Formula  Space group  Theory  Static dielectric constant ε_0 in the Fröhlich polaron model  Average LO phonon energy [meV]
orthorhombic calcium zirconium oxide  Pnma, #62  r2SCAN meta-GGA  37.5  74